Simulation summary

amorphous SiO2 with 4.1 OH per 100 Å² of surface, reaction O-H* + PCl3 → O-PCl2* + HCl, in-plane cell area 1.45 nm², pressure of the gas 10 Pa
functional: transition-state theory on ωB97M-V//r2SCAN+rVV10
remark: r2SCAN+rVV10 missed its lab check on sticking probabilities; one patch of a glass that a learned potential made; the slab has a lower form
log10 of the net turnover frequency in s⁻¹ at 150 °C, neglecting competing reactions: -11.7
log10 of the net turnover frequency in s⁻¹ at 250 °C, neglecting competing reactions: -9.4
log10 of the net turnover frequency in s⁻¹ at 350 °C, neglecting competing reactions: -7.8
log10 of the net turnover frequency in s⁻¹ at 450 °C, neglecting competing reactions: -6.6

amorphous HfO2 with 6.7 OH per nm², reaction O-H* + HfCp(NMe2)3 → O-Hf(NMe2)3* + CpH (HfCp(NMe2)3 = (cyclopentadienyl)tris(dimethylamido)hafnium), 1.19 nm² cell, gas at 10 Pa
functional: transition-state theory on r2SCAN+rVV10
remark: this method missed its lab check on sticking probabilities; a higher saddle may lie on the way; crowded by its periodic images; includes a rearrangement of the surface; one patch of a glass that a learned potential made; other bonds change too; with estimated vibrations
log10 of the net turnover frequency in s⁻¹ at 150 °C, neglecting competing reactions: -0.7
log10 of the net turnover frequency in s⁻¹ at 250 °C, neglecting competing reactions: -1.6
log10 of the net turnover frequency in s⁻¹ at 350 °C, neglecting competing reactions: -2.5
log10 of the net turnover frequency in s⁻¹ at 450 °C, neglecting competing reactions: -3.1

bare Mo(110), reaction MoCl5 → MoCl4* + Cl* at a full inhibitor layer of N,N-dimethylaniline (bound by PhNMe2 → C8H10N* + ½ H2; 2.0 per nm²), 1.54 nm² cell, gas at 10 Pa
functional: transition-state theory on r2SCAN+rVV10
remark: not checked against measurements; the product can fall back, so it assumes a further step that takes 1 s; with estimated vibrations
log10 of the net turnover frequency in s⁻¹ at 250 °C, neglecting competing reactions: -2.4
log10 of the net turnover frequency in s⁻¹ at 400 °C, neglecting competing reactions: -1.9
log10 of the net turnover frequency in s⁻¹ at 550 °C, neglecting competing reactions: -1.5

bare W(110) slab, reaction C2H5O* → C2H4 + OH* at a full inhibitor layer of ethanol (bound by EtOH → C2H5O* + ½ H2; 6.7 per nm²), 1.48 nm² periodic slab model
functional: transition-state theory on r2SCAN+rVV10
remark: this method missed its lab check on layers' densities and losses; the loss may only thin the layer; with estimated vibrations
log10 of the net turnover frequency in s⁻¹ at 150 °C, neglecting competing reactions: -6.8
log10 of the net turnover frequency in s⁻¹ at 250 °C, neglecting competing reactions: -2.8
log10 of the net turnover frequency in s⁻¹ at 350 °C, neglecting competing reactions: -0.2
log10 of the net turnover frequency in s⁻¹ at 450 °C, neglecting competing reactions: 1.7

bare Ru(0001) slab, reaction [C4H10O3P]H* + Ru(EtCp)(dmpd) → [C4H10O3P]Ru(EtCp)* + Hdmpd (Ru(EtCp)(dmpd) = (2,4-dimethylpentadienyl)(ethylcyclopentadienyl)ruthenium) at a full inhibitor layer of butylphosphonic acid (bound by BuPO3H2 → PC4H10O3* + ½ H2; 5.7 per nm²), less one molecule per cell,, in-plane cell area 1.57 nm², pressure of the gas 10 Pa
functional: transition-state theory on rev-vdW-DF2//r2SCAN+rVV10
remark: not checked against measurements; from a constrained structure, not a true saddle; the final products' energy is unknown; the reference layer relaxed to a lower form; with estimated vibrations
log10 of the net turnover frequency in s⁻¹ at 150 °C, neglecting competing reactions: -46.4
log10 of the net turnover frequency in s⁻¹ at 250 °C, neglecting competing reactions: -37.7
log10 of the net turnover frequency in s⁻¹ at 350 °C, neglecting competing reactions: -31.8

amorphous Si3N4 with 4.3 NH2 and 4.3 NH per nm², reaction [C2H3O2]* + Hf(OtBu)4 → OtBu* + [C2H3O2]Hf(OtBu)3 (Hf(OtBu)4 = tetrakis(tert-butoxo)hafnium) at a full inhibitor layer of acetic acid (bound by AcOH + NH2* → C2H3O2* + NH3; 4.3 per nm²), 1.16 nm² cell, gas at 10 Pa
functional: transition-state theory on ωB97M-V//r2SCAN+rVV10
remark: not checked against measurements; a higher saddle may lie on the way; crowded by its periodic images; from a constrained structure, not a true saddle; its edge-sharing tetrahedra may be unusually reactive; one patch of a glass that a learned potential made; the slab has a lower form; with estimated vibrations
log10 of the net turnover frequency in s⁻¹ at 150 °C, neglecting competing reactions: -25.2
log10 of the net turnover frequency in s⁻¹ at 250 °C, neglecting competing reactions: -21.8
log10 of the net turnover frequency in s⁻¹ at 350 °C, neglecting competing reactions: -19.4

amorphous Al2O3 with 7.2 OH per nm², reaction O-H* + MoCl5 → O-MoCl4* + HCl at a full inhibitor layer of ethanethiol (bound by EtSH + OH* → C2H5S* + H2O; 4.5 per nm²), 1.11 nm² cell, gas at 10 Pa
functional: transition-state theory on HSE06-D3(BJ)//r2SCAN+rVV10
remark: not checked against measurements; an unconfirmed saddle; one patch of a glass that a learned potential made; the slab has a lower form; with estimated vibrations
log10 of the net turnover frequency in s⁻¹ at 250 °C, neglecting competing reactions: -11.3
log10 of the net turnover frequency in s⁻¹ at 400 °C, neglecting competing reactions: -9.3
log10 of the net turnover frequency in s⁻¹ at 550 °C, neglecting competing reactions: -8.0

pristine TiN(100), reaction [C5H7O2]* + Mo(C6H6)2 → [C5H7O2]Mo(C6H6)* + C6H6 at a full inhibitor layer of acetylacetone (enol) (bound by Hacac → C5H7O2* + ½ H2; 3.4 per nm²), less one molecule per cell,, in-plane cell area 1.78 nm², pressure of the gas 10 Pa
functional: transition-state theory on r2SCAN+rVV10
remark: not checked against measurements; a structure isn't fully relaxed; from a constrained structure, not a true saddle; its electronic state is in doubt; the top may be a constrained point on the way into the layer; with estimated vibrations
log10 of the net turnover frequency in s⁻¹ at 150 °C, neglecting competing reactions: -14.1
log10 of the net turnover frequency in s⁻¹ at 250 °C, neglecting competing reactions: -11.4
log10 of the net turnover frequency in s⁻¹ at 350 °C, neglecting competing reactions: -9.5

amorphous TiO2 with 4.1 OH per 100 Å² of surface, reaction [C2H5O]* + MoCl5 → Cl* + [C2H5O]MoCl4 at a full inhibitor layer of ethanol (bound by EtOH + OH* → C2H5O* + H2O; 4.1 per nm²), in-plane cell area 1.46 nm², pressure of the gas 10 Pa
functional: transition-state theory on r2SCAN+rVV10
remark: not checked against measurements; from a constrained structure, not a true saddle; in the adsorbed product the ligand only bridges to the surface; one patch of a glass that a learned potential made; the constraint may raise the top; the products lie above the transition state; the separated products may be too high; with estimated vibrations
log10 of the net turnover frequency in s⁻¹ at 250 °C, neglecting competing reactions: 4.1

bare Cu(111) slab, reaction Ru(EtCp)2 → Ru(EtCp)* + EtCp* (Ru(EtCp)2 = bis(ethylcyclopentadienyl)ruthenium) at a full inhibitor layer of pyrrole (bound by pyrrole → C4H4N* + ½ H2; 4.0 per nm²), in-plane cell area 1.48 nm², pressure of the gas 10 Pa
functional: transition-state theory on rev-vdW-DF2//r2SCAN+rVV10
remark: not checked against measurements; from a constrained structure, not a true saddle; the final products' energy is unknown; the inhibitors move aside, over an unknown barrier; with estimated vibrations
log10 of the net turnover frequency in s⁻¹ at 150 °C, neglecting competing reactions: -37.2
log10 of the net turnover frequency in s⁻¹ at 250 °C, neglecting competing reactions: -30.2
log10 of the net turnover frequency in s⁻¹ at 350 °C, neglecting competing reactions: -25.4